Crystal & Case & Method & Remark & Conduction band minimum below the vacuum level [eV] \\
\hline
BiOF & two-dimensional crystal & GGA-PBEsol & - & 3.12 \\
CdBr2 & sheet, +2% uniaxial strain in its plane, at right angles to a shortest lattice vector & r²SCAN & - & 3.75 \\
ordered PtS$_{0.5}$Se$_{1.5}$ & two-dimensional crystal, on the lattice of Ge2SSe3 & LDA & doubtful & 4.74 \\
ordered GaTe$_{0.25}$Se$_{0.25}$S$_{0.5}$ & two-dimensional crystal, -0.75% uniaxial strain along a shortest lattice vector & HSE06+D3(BJ) & doubtful & 3.53 \\